Computed values

Ga2AlAs2Sb (Pmn21), (100) surface, 8.2 Å film / vdW-DF-C09 / electron affinity (EA): 3.98 eV